compound	case	theory	on-site force constant of H (softest direction) [eV/Å²]	on-site force constant of H (intermediate direction) [eV/Å²]	on-site force constant of H (stiffest direction) [eV/Å²]
rutile germanium(IV) oxide	H in an interstitial position, charge state +1	HSE06	3.0	5.7	39.8